Simulation summary

N2 Sc1 Y1 (P4/nmm)
functional: LAK
harmonic average of the effective mass of holes over crystal directions: 0.385 m_e

N2 Sr2 Zn1 (I4/mmm), under biaxial strain of +1.5% in the (001) plane
functional: GGA-PBEsol
remark: doubtful
harmonic average of the effective mass of holes over crystal directions: 0.779 m_e